Simulation summary

CrNiN2 in I-42d, tetragonal, (110) facet, film thickness 7.6 Å
functional: PBEsol
DOS within ~0.2 eV of E_F: 0.519 states/eV per atom
spin polarization near the Fermi level: 13.55 %
maximum local spin moment: 0.489 μ_B